- Mg4S2SeTe (P3m1), -4.5% biaxial strain in the (0001) plane: GGA-PBE (remark: doubtful) low-frequency dielectric constant 7.2
- Ni2Pd2Co3 (R3m), -0.8% biaxial strain in the (0001) plane: PET-OMat-S (machine-learned potential) V/N 12.2 A^3/atom